## ordered In0.5Ga0.5AlO3 [R3, rhombohedral]
GGA-PBEsol results
average electron effective mass: 0.29 m₀